| compound | case | functional | remark | result |
|---|---|---|---|---|
| gas-phase reaction GaMe2(SiH3) → GaMe2 + SiH3 | - | a collision-limit estimate on PBE0-D3(BJ) | not checked against measurements | log₁₀ of the upper-bound high-pressure-limit rate coefficient in s⁻¹ at 200 °C -13.5; log₁₀ of the upper-bound high-pressure-limit rate coefficient in s⁻¹ at 300 °C -8.1; log₁₀ of the upper-bound high-pressure-limit rate coefficient in s⁻¹ at 400 °C -4.3 |
| gas-phase reaction Mg(SiMe3)Cl → MgCl + SiMe3 | - | a collision-limit estimate on CCSD(T)//PBE0-D3(BJ) | not checked against measurements | log₁₀ of the upper-bound high-pressure-limit rate coefficient in s⁻¹ at 200 °C -8.4; log₁₀ of the upper-bound high-pressure-limit rate coefficient in s⁻¹ at 300 °C -3.7; log₁₀ of the upper-bound high-pressure-limit rate coefficient in s⁻¹ at 400 °C -0.5 |
| gas-phase reaction Mg(guan)2 → Mg(guan) + guan | guan: N,N'-diisopropyl-2-dimethylamidoguanidinato | a collision-limit estimate on r2SCAN-D4//PBE0-D3(BJ) | not checked against measurements | log₁₀ of the upper-bound high-pressure-limit rate coefficient in s⁻¹ at 200 °C -24.3; log₁₀ of the upper-bound high-pressure-limit rate coefficient in s⁻¹ at 300 °C -16.3; log₁₀ of the upper-bound high-pressure-limit rate coefficient in s⁻¹ at 400 °C -10.6 |
| the gas-phase reaction SiEtF3 → SiF3 + Et | - | a collision-limit estimate on ωB97M-V//PBE0-D3(BJ) | not checked against measurements | log₁₀ of the upper-bound high-pressure-limit rate coefficient in s⁻¹ at 200 °C -26.1; log₁₀ of the upper-bound high-pressure-limit rate coefficient in s⁻¹ at 300 °C -18.1; log₁₀ of the upper-bound high-pressure-limit rate coefficient in s⁻¹ at 400 °C -12.5 |
| the gas-phase reaction Mo(OiPr)5 → Mo(OiPr)4 + OiPr | - | a collision-limit estimate on r2SCAN-D4//PBE0-D3(BJ) | not checked against measurements; a ground state's spin is unsure | log₁₀ of the upper-bound high-pressure-limit rate coefficient in s⁻¹ at 200 °C -14.5; log₁₀ of the upper-bound high-pressure-limit rate coefficient in s⁻¹ at 300 °C -8.4; log₁₀ of the upper-bound high-pressure-limit rate coefficient in s⁻¹ at 400 °C -4.0 |
| gas-phase reaction TiEtCl3 → TiCl3 + Et | - | a collision-limit estimate on ωB97M(2)//PBE0-D3(BJ) | not checked against measurements | log₁₀ of the upper-bound high-pressure-limit rate coefficient in s⁻¹ at 200 °C -4.4; log₁₀ of the upper-bound high-pressure-limit rate coefficient in s⁻¹ at 300 °C -0.3; log₁₀ of the upper-bound high-pressure-limit rate coefficient in s⁻¹ at 400 °C 2.5 |
| gas-phase reaction S(OH)2 → S(OH) + OH | - | a collision-limit estimate on CCSD(T)//PBE0-D3(BJ) | not checked against measurements | log₁₀ of the upper-bound high-pressure-limit rate coefficient in s⁻¹ at 200 °C -15.6; log₁₀ of the upper-bound high-pressure-limit rate coefficient in s⁻¹ at 300 °C -9.7; log₁₀ of the upper-bound high-pressure-limit rate coefficient in s⁻¹ at 400 °C -5.6 |
| gas-phase reaction In(NH2)3 → In(NH2)2 + NH2 | - | a collision-limit estimate on ωB97M-V//PBE0-D3(BJ) | not checked against measurements | log₁₀ of the upper-bound high-pressure-limit rate coefficient in s⁻¹ at 200 °C -14.8; log₁₀ of the upper-bound high-pressure-limit rate coefficient in s⁻¹ at 300 °C -9.0; log₁₀ of the upper-bound high-pressure-limit rate coefficient in s⁻¹ at 400 °C -4.9 |
| the gas-phase reaction Mo(iPr)F5 → MoF5 + iPr | - | a collision-limit estimate on r2SCAN-D4//PBE0-D3(BJ) | not checked against measurements | log₁₀ of the upper-bound high-pressure-limit rate coefficient in s⁻¹ at 200 °C 7.1; log₁₀ of the upper-bound high-pressure-limit rate coefficient in s⁻¹ at 300 °C 9.4; log₁₀ of the upper-bound high-pressure-limit rate coefficient in s⁻¹ at 400 °C 10.9 |
| the gas-phase reaction GaBr3 → GaBr2 + Br | - | a collision-limit estimate on r2SCAN-D4//PBE0-D3(BJ) | not checked against measurements | log₁₀ of the upper-bound high-pressure-limit rate coefficient in s⁻¹ at 200 °C -19.6; log₁₀ of the upper-bound high-pressure-limit rate coefficient in s⁻¹ at 300 °C -13.2; log₁₀ of the upper-bound high-pressure-limit rate coefficient in s⁻¹ at 400 °C -8.7 |
| gas-phase reaction SnI3 → SnI2 + I | - | a collision-limit estimate on ωB97M-V//PBE0-D3(BJ) | not checked against measurements | log₁₀ of the upper-bound high-pressure-limit rate coefficient in s⁻¹ at 200 °C 6.1; log₁₀ of the upper-bound high-pressure-limit rate coefficient in s⁻¹ at 300 °C 7.9; log₁₀ of the upper-bound high-pressure-limit rate coefficient in s⁻¹ at 400 °C 9.1 |
| gas-phase reaction [Sc(tBu)3]2 → 2 Sc(tBu)3 | - | a collision-limit estimate on ωB97M-V//PBE0-D3(BJ) | not checked against measurements; the functionals disagree widely; a species has a lower, rearranged form | log₁₀ of the upper-bound high-pressure-limit rate coefficient in s⁻¹ at 200 °C 7.8; log₁₀ of the upper-bound high-pressure-limit rate coefficient in s⁻¹ at 300 °C 10.2; log₁₀ of the upper-bound high-pressure-limit rate coefficient in s⁻¹ at 400 °C 11.9 |
| gas-phase reaction TaCl → Ta + Cl | - | a collision-limit estimate on r2SCAN-D4//PBE0-D3(BJ) | not checked against measurements; spin-orbit coupling is treated only roughly; a ground state's spin is unsure | log₁₀ of the upper-bound high-pressure-limit rate coefficient in s⁻¹ at 200 °C -33.8; log₁₀ of the upper-bound high-pressure-limit rate coefficient in s⁻¹ at 300 °C -25.3; log₁₀ of the upper-bound high-pressure-limit rate coefficient in s⁻¹ at 400 °C -19.3 |
| gas-phase reaction PtCl2(cod) → PtCl(cod) + Cl | cod: 1,5-cyclooctadiene | a collision-limit estimate on PBE0-D3(BJ) | not checked against measurements | log₁₀ of the upper-bound high-pressure-limit rate coefficient in s⁻¹ at 200 °C -21.4; log₁₀ of the upper-bound high-pressure-limit rate coefficient in s⁻¹ at 300 °C -14.5; log₁₀ of the upper-bound high-pressure-limit rate coefficient in s⁻¹ at 400 °C -9.7 |
| the gas-phase reaction LaCl2(NHMe) → LaCl2 + NHMe | - | a collision-limit estimate on PBE0-D3(BJ) | not checked against measurements | log₁₀ of the upper-bound high-pressure-limit rate coefficient in s⁻¹ at 200 °C -23.1; log₁₀ of the upper-bound high-pressure-limit rate coefficient in s⁻¹ at 300 °C -15.9; log₁₀ of the upper-bound high-pressure-limit rate coefficient in s⁻¹ at 400 °C -10.8 |
| gas-phase reaction AlMe2(NC4H8) → AlMe2 + NC4H8 | NC4H8: pyrrolidino | a collision-limit estimate on PBE0-D3(BJ) | not checked against measurements | log₁₀ of the upper-bound high-pressure-limit rate coefficient in s⁻¹ at 200 °C -21.5; log₁₀ of the upper-bound high-pressure-limit rate coefficient in s⁻¹ at 300 °C -14.3; log₁₀ of the upper-bound high-pressure-limit rate coefficient in s⁻¹ at 400 °C -9.3 |
| gas-phase reaction AlMeCl2(C2H4) → AlMeCl2 + C2H4 | - | a collision-limit estimate on CCSD(T)//PBE0-D3(BJ) | not checked against measurements | log₁₀ of the upper-bound high-pressure-limit rate coefficient in s⁻¹ at 200 °C 12.7 |
| gas-phase reaction GeH2(NCMe) → GeH2 + MeCN | NCMe: acetonitrile | a collision-limit estimate on PBE0-D3(BJ) | not checked against measurements | log₁₀ of the upper-bound high-pressure-limit rate coefficient in s⁻¹ at 200 °C 7.7; log₁₀ of the upper-bound high-pressure-limit rate coefficient in s⁻¹ at 300 °C 9.1; log₁₀ of the upper-bound high-pressure-limit rate coefficient in s⁻¹ at 400 °C 10.1 |
| gas-phase reaction ReBr5 → ReBr4 + Br | - | a collision-limit estimate on ωB97M-V//PBE0-D3(BJ) | not checked against measurements; a ground state's spin is unsure | log₁₀ of the upper-bound high-pressure-limit rate coefficient in s⁻¹ at 200 °C -1.8; log₁₀ of the upper-bound high-pressure-limit rate coefficient in s⁻¹ at 300 °C 1.5; log₁₀ of the upper-bound high-pressure-limit rate coefficient in s⁻¹ at 400 °C 3.8 |
| gas-phase reaction [Hf(NH2)4]2 → 2 Hf(NH2)4 | - | a collision-limit estimate on CCSD(T)//PBE0-D3(BJ) | not checked against measurements | log₁₀ of the upper-bound high-pressure-limit rate coefficient in s⁻¹ at 200 °C 1.7; log₁₀ of the upper-bound high-pressure-limit rate coefficient in s⁻¹ at 300 °C 5.1; log₁₀ of the upper-bound high-pressure-limit rate coefficient in s⁻¹ at 400 °C 7.5 |
| the gas-phase reaction LaCp3(SMe2) → LaCp3 + Me2S | - | a collision-limit estimate on r2SCAN-D4//PBE0-D3(BJ) | not checked against measurements | log₁₀ of the upper-bound high-pressure-limit rate coefficient in s⁻¹ at 200 °C 10.7; log₁₀ of the upper-bound high-pressure-limit rate coefficient in s⁻¹ at 300 °C 12.0; log₁₀ of the upper-bound high-pressure-limit rate coefficient in s⁻¹ at 400 °C 12.9 |
| gas-phase reaction Cr(CO)5(PEt3) → Cr(CO)5 + PEt3 | - | a collision-limit estimate on CCSD(T)//PBE0-D3(BJ) | not checked against measurements; the program warned about an electronic state | log₁₀ of the upper-bound high-pressure-limit rate coefficient in s⁻¹ at 200 °C -4.6; log₁₀ of the upper-bound high-pressure-limit rate coefficient in s⁻¹ at 300 °C -0.3; log₁₀ of the upper-bound high-pressure-limit rate coefficient in s⁻¹ at 400 °C 2.7 |
| gas-phase reaction SiMe3(Me-amd) → SiMe2(Me-amd) + Me | Me-amd: N,N'-dimethylacetamidinato | a collision-limit estimate on ωB97M-V//PBE0-D3(BJ) | not checked against measurements | log₁₀ of the upper-bound high-pressure-limit rate coefficient in s⁻¹ at 200 °C -20.6; log₁₀ of the upper-bound high-pressure-limit rate coefficient in s⁻¹ at 300 °C -13.7; log₁₀ of the upper-bound high-pressure-limit rate coefficient in s⁻¹ at 400 °C -8.9 |
| the gas-phase reaction TiCl(NMe2)3 → TiCl(NMe2)2 + NMe2 | - | a collision-limit estimate on ωB97M(2)//PBE0-D3(BJ) | not checked against measurements | log₁₀ of the upper-bound high-pressure-limit rate coefficient in s⁻¹ at 200 °C -17.5; log₁₀ of the upper-bound high-pressure-limit rate coefficient in s⁻¹ at 300 °C -10.8; log₁₀ of the upper-bound high-pressure-limit rate coefficient in s⁻¹ at 400 °C -6.2 |